With GGA-PBEsol, we obtain for Rb_Ba in LiBaAs [P6̄m2] (1/8 substitution) a substitution energy E_sub of 2.10 eV.

Calculations on Y_Ca in CaTi₂O₄ [Cmcm] (1/6 substitution) with HSE yield a substitution energy E_sub of -0.20 eV.

With GGA-PBEsol, we obtain for Bi_Se (site 1 of 2) in Pb₇S₂Se₃Te₂ [P1̄] (1/6 substitution) a substitution energy E_sub of 1.96 eV.

With r²SCAN, we obtain for Zn substituting for Au (next to 6 Bi and 2 Cu) in Au2Cu4Sn3Bi3 [P3m1] (1 in 6) (remark: doubtful) a substitution energy E_sub of 0.28 eV.

With r²SCAN, we obtain for P_O (site 1 of 3) in Sr₂ZnO₃ [Pnma] (1/24 substitution) a substitution energy E_sub of 4.97 eV.

With r²SCAN, we obtain for Sc substituting for Y in Y2GaTe [R-3m] (1 in 14) a substitution energy E_sub of 0.49 eV.

Calculations on Sc substituting for Pd (site 2 of 2) in TiAl3-type Pd3In [I4/mmm] (1 in 24) with r²SCAN yield a substitution energy E_sub of -1.40 eV.

With rev-vdW-DF2, we obtain for Al substituting for Nb in Zr3NbTe8 [R-3m] (1 in 4) (remark: doubtful: it includes the strain energy of another functional's geometry) a substitution energy E_sub of 0.77 eV.

Calculations on Co substituting for Mg in Mg3N2 [Ia-3] (1 in 24) with PET-OMat-S (machine-learned potential) yield a substitution energy E_sub of 2.65 eV.

Calculations on Nb_Hf in Sr₂HfSnO₆ [P2₁/c] (1/4 substitution) with rev-vdW-DF2 (remark: doubtful: it includes the strain energy of another functional's geometry) yield a substitution energy E_sub of 4.08 eV.

Calculations on Cd substituting for Mg in MgPd4In3 [I4/mmm] (1 in 4) with MACE-MPA-0 (machine-learned potential) yield a substitution energy E_sub of 0.78 eV.

With GGA-PBEsol, we obtain for Al substituting for In in U2Ni2In [P4/mbm] (1 in 6) a substitution energy E_sub of -0.30 eV.